Computed values

With r2SCAN on r2SCAN+rVV10 geometries, we obtain for a surface Co atom (bonded to 6 Si, and to S of the adsorbate; level with the adsorbate-free surface's top heavy atom) beside reacted SF6 (split into F3S (on Co) and 3 × F (on Si)) on bare CoSi2(111), ending in a Si-Co-Si trilayer (coverage 0.91 per nm²) (remark: other products may be lower) a ground-state Bader charge of Co of -0.70 e and a final-state partial charge on Co from Bader analysis, including the charge of the core hole of -0.53 e. Calculations on ZrCo3B2 in #166 (r2SCAN lattice parameters and atomic positions) with PBEsol + Boltzmann transport with a constant mean free path (remark: not checked against measurements) yield a transverse orbital magnetoresistance Δρ/ρ at Bλ = 100 T nm (averaged over three axes) of 1.7 %, a transverse orbital magnetoresistance Δρ/ρ at Bλ = 1000 T nm (averaged over three axes) of 34 %, a three-axis-averaged longitudinal orbital magnetoresistance at Bλ = 100 T·nm of 0.79 % and a three-axis-averaged longitudinal orbital magnetoresistance at Bλ = 1000 T·nm of 12 %. With scalar-relativistic r2SCAN, we obtain for an isolated pair of neutral Fe and Ba atoms (lowest electronic state found, relative to the separate atoms) (remark: not checked against measurements) a pair potential V(r) at r = 2.2 Å of -0.921 eV. With ωB97M-V//PBE0-D3(BJ), we obtain for gaseous Co(tfac)2 (tfac: trifluoroacetylacetonato) a ground-state spin multiplicity of 4. With rev-vdW-DF2, we obtain for the Si-terminated tetragonal MoSi2(112) surface with one Si atom at 2.5 Å depth replaced by Al (remark: this method missed its lab check on pure metals) an E_sub (Al replacing Si, solid Al and Si as references) of 0.19 eV and an energy change on moving the impurity to this site from an equivalent site 4.4 Å below the surface of 0.02 eV. With r2SCAN + Kubo-Greenwood on PBEsol geometries, we obtain for randomly placed interstitial O atoms in IrAl in Pm-3m (11.8 per 100 lattice sites, atoms at rest, averaged over directions) (remark: not checked against measurements; over 15% unsure, as the sampled cells differ; spin-orbit coupling, which is left out, would probably raise it; a cell changed shape, which a film might not allow; not fully relaxed) a residual electrical resistivity of 237 μΩ cm and a specific residual resistivity of the defects ρ0/c of 20 μΩ cm per % of sites. Calculations on diffusion of the Si vacancy along the coincidence interface of tetragonal MoSi2(110) with Ti-terminated TiN(111) (4:9 surface unit cells, twist angle 0.1°, in-plane strain in TiN of 0.9% and 0.6%) with r²SCAN (remark: this method missed its lab check; an idealized interface) yield a migration energy along [-111] of 1.71 eV, an in-plane diffusion barrier ⊥ [-111] of 1.71 eV, an excess migration barrier over bulk for the easiest direction of 1.13 eV and a migration barrier in the easiest direction minus the bulk's, plus the segregation energy of -0.39 eV. Calculations on interstitial Ru in ferroelectric LiTaO3 in R3c with r2SCAN with HSE06 band edges (remark: a lower state may be missing) yield a zero-phonon energy for hole capture at a centre of charge +2 of 2.74 eV, a reorganisation energy λ for hole capture by a centre of charge +2 of 0.90 eV, a mean phonon energy ħω for hole capture at q = +2 of 63 meV, a S (Huang–Rhys, lower bound) for h⁺ capture at q = +2 of 14.3, a classical barrier for nonradiative hole capture in charge state +2 of 0.93 eV and an emission bandwidth at 300 K for hole capture by a center of charge +2 of 0.61 eV. Calculations on one Ag atom on unsupported monolayer h-BN with a hole formed by removing one N and its three neighbours, its 6 rim atoms each bonded to one H with RPBE on r2SCAN+rVV10 geometries (remark: the same calculation in r2SCAN+rVV10 missed its lab check) yield a binding energy at the most stable site, relative to the free atom (positive = bound) of -0.22 eV, a saddle-point energy for permeation relative to the free atom of 1.63 eV, a most favorable site energy, adatom on the perfect sheet as reference of 0.00 eV and a saddle-point energy for permeation through the sheet, relative to an adatom on the pristine sheet of 1.41 eV. Calculations on the reaction PH2* + H* → PH* + H2(g) (elimination from an adsorbed fragment; the group's H leaves with the other site's H, and its P atom bonds to that site) at neighbouring atoms of two dimers in one row (Si-PH2 and Si-H) on Si(001)-(2×1):H surface, apart from the reacting sites (A = 2.36 nm² per surface cell) with RPBE//r2SCAN+rVV10 (remark: not checked against measurements) yield an activation energy of 2.28 eV and a reverse barrier height with respect to the products in their adsorbed state of 0.91 eV. Calculations on an isolated pair of neutral Cr and Sr atoms (lowest electronic state found, relative to the separate atoms) with scalar-relativistic Hartree-Fock (remark: not checked against measurements) yield a pair potential V(r) at r = 2 Å of 4.874 eV, a pair potential V(r) at r = 2.2 Å of 2.996 eV, a pair potential V(r) at r = 2.4 Å of 1.919 eV, a pair potential V(r) at r = 2.6 Å of 1.251 eV and a pair potential V(r) at r = 2.8 Å of 0.744 eV. With r²SCAN, we obtain for a Hf atom (bonded to 4 O at 1.93 to 2.28 Å and 1 C at 2.38 Å; 2.5 Å into the monoclinic HfO2(001) from the electrode's outer plane) in a stack of monoclinic HfO2(001) between TaC(001) electrodes (remark: one small model of the interface) a ground-state Bader charge of Hf of 2.54 e and an increase in electron population on the core-hole atom from states within about 1 eV of the Fermi energy of 0.71. With ωB97M-V without VV10//ωB97X-D3(BJ), we obtain for gaseous GaH(OtBu) (name: (tert-butoxo)hydridogallium) a dipole moment of 1.36 D. Calculations on Si–F bond cleavage in Si(OH)3-F by NH3 in aqueous solution (3 added explicit waters, c(etchant) = 1 mol/L, along the associative path) with LC-ωPBE-D3(BJ)/SMD//B3LYP-D4 (remark: this method missed its lab check) yield a Δ‡G at 25 °C (greatest increase from the reactants or any preceding local minimum) of 70.7 kJ mol⁻¹ and a log10 of the per-bond transition state theory rate in s⁻¹ at 25 °C in 1 M etchant of 0.4. With HSE06 (relaxed in HSE06), we obtain for N_O in amorphous In-Ga oxide (In:Ga = 3:1) (original O-site coordination: 1 Ga + 3 In at 2.01, 2.07, 2.08 and 2.28 Å, respectively) (remark: a learned potential made the glass; not checked against measurements, and a related check on crystals missed; the RPA puts such levels lower in energy; one site in one model) a transition level ε(-1/+1) measured down from the CBM of 0.60 eV. With r²SCAN, we obtain for an O atom (bonded to 2 Ga and 1 Zn; 3.69 Å from the defect) at interstitial H (charge +1; as a hydroxyl; nearest metals Ga at 2.6 Å, Zn at 2.7 Å, In at 2.7 Å, In at 3.0 Å and In at 3.0 Å) in amorphous InGaZnO4 (cooled at 270 K/ps) (remark: such values missed their lab check; a learned potential made the glass; includes a lasting rearrangement of the glass) a ¹⁷O quadrupolar coupling constant C_Q of 4.58 MHz and an asymmetry parameter η of the electric field gradient tensor of 0.39.